First-principles data

BaSrTi2O6 [I4mm, #107] (carriers: electrons) was studied in hybrid DFT (HSE06), where its HSE06 electron effective mass along the lightest direction equals 0.44 m_0, its largest principal electron effective mass (HSE06) equals 7.79 m_0, its assured DOS mass m_d* for electrons from HSE06 equals 1.09 m_0, its n-type Fermi surface complexity factor N_v*K* from HSE06 equals 2.2, its assured N_v*K* for electrons (HSE06) equals 2.2 and its HSE06 minimum direct CB1–CB2 splitting near the CBM equals 0.31 eV.
Sc3GaO6 [Ia-3] (carriers: electrons) was studied in hybrid DFT (HSE06), where its HSE06 electron effective mass along the lightest direction equals 0.47 m_0, its largest principal electron effective mass (HSE06) equals 0.47 m_0, its assured DOS mass m_d* for electrons from HSE06 equals 0.46 m_0, its n-type Fermi surface complexity factor N_v*K* from HSE06 equals 1, its assured N_v*K* for electrons (HSE06) equals 1 and its HSE06 minimum direct CB1–CB2 splitting near the CBM equals 1.33 eV.
Within hybrid DFT (HSE06), PtSi3P2 [P1] (carriers: electrons) is found to have a HSE06 electron effective mass along the lightest direction of 0.14 m_0, a largest principal electron effective mass (HSE06) of 1.62 m_0, an assured DOS mass m_d* for electrons from HSE06 of 0.37 m_0, an n-type Fermi surface complexity factor N_v*K* from HSE06 of 1.7, an assured N_v*K* for electrons (HSE06) of 1.7 and a HSE06 minimum direct CB1–CB2 splitting near the CBM of 0.72 eV.
Within hybrid DFT (HSE06), Mg14HgFeSi8O32 [P-1, #2] (carriers: electrons) (remark: without spin-orbit coupling) is found to have a HSE06 electron effective mass along the lightest direction of 0.58 m_0, a largest principal electron effective mass (HSE06) of 1.11 m_0, an assured DOS mass m_d* for electrons from HSE06 of 0.59 m_0, an n-type Fermi surface complexity factor N_v*K* from HSE06 of 0.7, an assured N_v*K* for electrons (HSE06) of 0.7 and a HSE06 minimum direct CB1–CB2 splitting near the CBM of 0.90 eV.
Within hybrid DFT (HSE06), scheelite HfGeO4 (carriers: electrons) is found to have a HSE06 electron effective mass along the lightest direction of 0.65 m_0, a largest principal electron effective mass (HSE06) of 2.11 m_0, an assured DOS mass m_d* for electrons from HSE06 of 2.44 m_0, an n-type Fermi surface complexity factor N_v*K* from HSE06 of 4.9, an assured N_v*K* for electrons (HSE06) of 4.9 and a HSE06 minimum direct CB1–CB2 splitting near the CBM of 0.61 eV.